GGA-PBE run on Hg2TeSe [P-4m2] finished: HgTe–HgSe mixing energy (F-43m endmembers as reference) = 10.41 meV/atom